Simulation summary

Formula & Symmetry & Case & Functional & Remark & Result \\
\hline
isolated Ta atom on a suspended pristine 1T-SnS2 monolayer & - & - & HSE06+rVV10 on r2SCAN+rVV10 geometries & the same calculation in r2SCAN+rVV10 missed its lab check; a lower state that displaces an atom of the sheet isn't counted & binding energy (at its deepest site, against the free atom, positive if bound) 6.99 eV \\
gaseous Rh(CNMe) & - & name: (methyl isocyanide)rhodium & binary-encounter-Bethe (BEB) theory on G0W0 levels//ωB97X-D3(BJ) & not checked against measurements & peak total electron-impact ionization cross section 15.9 Å²; electron energy at the peak of the ionization cross section 70 eV \\
the gas-phase protolysis WCl4I + HI → WCl3I2 + HCl & - & - & r2SCAN-D4//ωB97X-D3(BJ) & the same calculation in ωB97M-V missed its lab check on activation energies; the saddle lies below the separated products; strong spin-orbit coupling is left out & activation enthalpy at 298 K (from separated reactants, doublet path) 5.4 kJ/mol \\
clean Si(001)-2×1, strained by +1.5% in its plane & - & neutral P atom on Si's site, 2.44 nm² cell & r2SCAN+rVV10 & the reference's carrier lies at the surface, so it depends on that one's depth & mean length of the P atom's bonds to the host (in the top atomic layer) 2.32 Å; mean length of the P atom's bonds to the host (in the second atomic layer) 2.35 Å; mean length of the P atom's bonds to the host (in the third atomic layer (between the dimer rows)) 2.38 Å; mean length of the P atom's bonds to the host (in the third atomic layer (under a dimer row)) 2.32 Å; mean length of the P atom's bonds to the host (in the fourth atomic layer (between the dimer rows)) 2.38 Å; mean length of the P atom's bonds to the host (in the fourth atomic layer (under a dimer row)) 2.34 Å \\
C on Si's site near the interface of nitrided SiO2 on the polar faces of 4H-SiC & - & 0.9 Å into the amorphous SiO2 from interface 2, the C face, (000-1), of 4H-SiC against nitrided SiO2, at a site bonded to 1 C + 3 O & r²SCAN & one site in one model; one charge is only metastable; includes a wider rearrangement of the stack; not converged with the cell's size; its depth differs with its charge; the same calculation in HSE06 missed its lab check & transition level above valence band of 4H-SiC (+2/+1) -0.60 eV \\
polar Pca2₁ phase of HfO2 with 6.25 cat.% La and compensating vacancies on 1.56% of O sites, the La filling adjacent cation planes perpendicular to b in turn & - & zero external stress, Hf30La2O63 periodic cell, one domain, index 1 for the long axis and 3 for the polar axis, pointing along P relative to fluorite & LDA & not checked against measurements & elastic constant C44 92 GPa; elastic constant C55 88 GPa; elastic constant C66 124 GPa \\
non-crystalline In–Ga–Zn oxide with [In]:[Ga]:[Zn] = 1:2:1 & - & O atom (bonded to 2 Ga and 1 Zn; 2.95 Å from the defect) at interstitial H (charge +1; as a hydroxyl; nearest metals Ga at 2.5 Å, In at 2.7 Å, In at 3.0 Å, Zn at 3.0 Å and Ga at 3.1 Å) & r²SCAN & such values missed their lab check; a learned potential made the glass & quadrupole coupling C_Q of ¹⁷O 4.89 MHz; field-gradient asymmetry η 0.89 \\
α-cristobalite SiO2(101) with a single-silanol density of 4.9 nm⁻² & - & band of the C-H stretch of CH2 bonded to C and N (the 2nd highest in wavenumber of 3 such; one mode per cell) at the reacting site after the step O-H* + SiMe3(NC4H8) → O-SiMe2(NC4H8)* + CH4, cell covering 1.6 square nanometres & PBEsol & not checked against measurements; the product may have lower forms; rough, from few k-points & infrared intensity (per cell, summed over both in-plane directions) 13 km/mol \\
Al(CH3CH(CH2)CH3)2(iPr-amd) adsorbed on Al-terminated Ni2Al3(10-11) & - & iPr-amd: N,N'-diisopropylacetamidinate & rev-vdW-DF2 & some starts fell apart, so it may be short-lived & zero-point energy change on adsorption -0.02 eV; net Bader charge on the adsorbate -1.78 e; work function change on adsorption (one adsorbate per 1.93 nm²) -0.39 eV; highest harmonic wavenumber of the adsorbate 3030 cm-1 \\
shorted capacitor of tetragonal (P4mm) PbTiO3 (001) on SrO-ended SrRuO3(001) and under Pd(001) & - & 17 cation planes thick, ending in TiO2, cubic perovskite SrRuO3 and fcc Pd strained to fit the film, abrupt single-domain model & r2SCAN+rVV10 & not checked against measurements; sensitive to spin; a band edge is near the Fermi level in r2SCAN+rVV10, so carriers may spill into the film; carriers spilled into the film in r2SCAN+rVV10, so barriers and fields reflect a pinned band edge, not the interface & difference between the polarities in the two interfaces' mean electron barrier (polarized up minus down) 0.45 eV \\
a bilayer of SnSSe (Se-Sn-S from the bottom) on ZrS2 midway between AbC AcB and AbC BaC stacking & - & sites lettered from the bottom, anions in capitals, strained to a common lattice & optB86b-vdW & not checked against measurements; sensitive to the choice of valence shells & energy relative to AbC AcB stacking 20.56 meV per unit cell; interlayer spacing between the facing atomic planes 3.129 Å \\
Al(dmap)I2 adsorbed on Al/Cu-terminated η2-CuAl(001) (axes b < c < a) & - & dmap: 1-dimethylamino-2-propoxide & optB88-vdW//rev-vdW-DF2 & the same calculation in rev-vdW-DF2 missed its lab check on binding energies; some starts fell apart, so it may be short-lived & harmonic free energy of adsorption at 10 Pa (200 °C) -1.04 eV; harmonic free energy of adsorption at 10 Pa (300 °C) -0.73 eV; harmonic free energy of adsorption at 10 Pa (400 °C) -0.43 eV \\
wurtzite GaN & - & P_N-Mn_Ga, charge 0, spin 2, about C3v symmetry, nucleus: Ga with 4 N at 1.94 to 2.01 Å, 4.65 Å from the atom with the most spin & r2SCAN on HSE06 geometries & the isotropic part lacks core polarization; in a test radical the isotropic part was over 25% off the all-electron value & isotropic ⁶⁹Ga hyperfine coupling a 3.88 MHz; axial ⁶⁹Ga hyperfine coupling b (A∥ = a + 2b) 0.28 MHz \\
non-crystalline In–Ga–Zn oxide with [In]:[Ga]:[Zn] = 2:1:3 & - & O atom (bonded to 3 In and 1 Ga; 2.75 Å from the defect) at interstitial H (charge -1; as a hydroxyl; nearest metals Ga at 2.3 Å, In at 2.7 Å, Zn at 2.7 Å, In at 2.9 Å and In at 3.0 Å) & r²SCAN & such values missed their lab check; a learned potential made the glass; the structure isn't a minimum in HSE06; it may ionize in a larger cell; metals trap two of the electrons, and in HSE06 such forms are almost never as stable as charge +1 & quadrupole coupling C_Q of ¹⁷O 1.68 MHz; field-gradient asymmetry η 0.89 \\
hydroxylated m-HfO2(-111) with 2.3 terminal and 2.3 bridging OH groups per nm² & - & band of the bend of OH bonded to two Hf (the lower in wavenumber of 2 such; one mode per cell) at the reacting site before the step OH* + MeSO3H → O3SMe* + H2O, cell covering 1.3 square nanometres & PBEsol & not checked against measurements; rough, from few k-points & infrared intensity (per cell, summed over both in-plane directions) 150 km/mol \\
R3m-structured InGaZnO4 with 7.7×10²⁰ W atoms per cubic centimeter in place of 6.25% of its Zn atoms & - & Ga and Zn in separate layers, periodic neutral dopants, undoped r2SCAN lattice, site symmetry 3m, no SOC & TASK on r2SCAN geometries & not checked against measurements & Fermi level above the conduction band edge 1.321 eV \\
MgO & Fm-3m & Al on Mg's site next to Sc on Mg's site, charge +1, spin 1/2, about C2v symmetry, nucleus: O with 6 Mg at 2.07 to 2.11 Å, 4.73 Å from the atom with the most spin, mean of 2 alike & DD-PBE0 on HSE06 geometries & - & isotropic ¹⁷O hyperfine coupling a -2.91 MHz; axial ¹⁷O hyperfine coupling b (A∥ = a + 2b) -0.21 MHz; quadrupole coupling eQVzz/h of ¹⁷O 0.27 MHz; net spin on the atom (in its Voronoi cell) 0.001 electrons \\
the reaction MoCl5(g) + 5/3 Al(CH3)3(g) → Mo(s) + 5/3 AlCl3(g) + 5/2 C2H6(g) & - & - & RPBE//rev-vdW-DF2 & this method missed its lab check, putting depositions too far uphill & electronic reaction energy -5.77 eV; reaction free energy with each gas at 1 bar (200 °C) -5.98 eV; reaction free energy with each gas at 1 bar (300 °C) -6.05 eV; reaction free energy with each gas at 1 bar (400 °C) -6.11 eV \\
amorphous Hf2Si2O5N2 network & - & reaction Si-N + HCl → Si-Cl + H-N of one molecule with one Si-N bond, at one 1.75 Å bond picked for a low transition state, with the attacked Si bonded to 2 O and 2 N, and the leaving N to 3 Si at angles of 110° and 120° to the bond, at the transition state & r2SCAN+rVV10 & a learned potential made the glass; other bonds change too; the attacked bond doesn't fully break; a higher saddle may lie on the way & imaginary wavenumber with the rest of the glass held still 900 cm-1; distance from the attacked Si to the leaving N 1.80 Å; distance from the attacked Si to the molecule's Cl 3.12 Å; distance from the molecule's Cl to the transferred H 1.53 Å; distance from the leaving N to the transferred H 1.42 Å \\
4H-SiC & - & P_Si-Be_Si, 4H polytype, charge 0, spin 1/2, on the hexagonal site of Si and the quasi-cubic site of Si, about C1 symmetry, nucleus: C with 4 Si at 1.89 to 1.90 Å, 2.96 Å from the atom with the most spin & DD-PBE0 on HSE06 geometries & - & isotropic ¹³C hyperfine coupling a 10.7 MHz; axial ¹³C hyperfine coupling b (A∥ = a + 2b) 7.14 MHz; net spin on the atom (in its Voronoi cell) 0.063 electrons \\
the reaction SiH2I2* → SiH2I* + I* on Si-terminated PtSi(011) (axes b < a < c) precovered with 15.8 Si per nm² & - & 1.58 nm² cell & RPBE//rev-vdW-DF2 & the search may have missed a lower arrangement of the layer; the reactant is unbound in this method, so this means little & activation barrier from the adsorbed reactant 0.34 eV \\
amorphous In-Ga-O with In:Ga = 1:2 & - & H atom (of a hydroxyl; nearest O at 1.000 and 1.59 Å; its O has Ga at 2.08 Å (which has 5 O), Ga at 2.13 Å (5 O), In at 2.20 Å (6 O)) at interstitial H (charge +1; as a hydroxyl; nearest metals In at 2.5 Å, In at 2.5 Å, In at 2.7 Å, Ga at 2.7 Å and Ga at 2.7 Å) & HSE06 on r2SCAN geometries & such values missed their lab check, which had only other elements; a learned potential made the glass & quadrupole coupling C_Q of ²H 0.188 MHz; field-gradient asymmetry η 0.07 \\
the aqueous cleavage of the Si-O bond of Si(OH)2F-OH by acid hydrolysis with H3O⁺ & - & 3 further explicit waters, etchant at 1 mol/L, associative path & LC-ωPBE-D3(BJ)/SMD//B3LYP-D4 & this method missed its lab check; probably too high, as the hydronium must stay beside the bond & Gibbs energy barrier at 25 °C (largest rise from the reactants or any minimum reached first) 68.4 kJ/mol; log10 of the Eyring rate per bond in s⁻¹ (25 °C, 1 mol/L of etchant) 0.8 \\
TaB2 & No. 191 & O_i diffusion, [001] direction, where diffusivity is lowest & r2SCAN+rVV10 + harmonic transition-state theory on rescaled r2SCAN geometries and vibrations & not checked against measurements; the real crystal is probably full of vacancies, unlike this ideal one; a lower path may have been missed; most of the impurity would be trapped at vacancies, so a measured diffusivity would be lower & log10 of the diffusivity in m²/s (100 °C) -24.0; log10 of the diffusivity in m²/s (400 °C) -16.1; log10 of the diffusivity in m²/s (800 °C) -12.4; activation energy of diffusion (Arrhenius slope at 400 °C) 1.33 eV; log10 of the diffusion prefactor D0 in m²/s (400 °C) -6.1 \\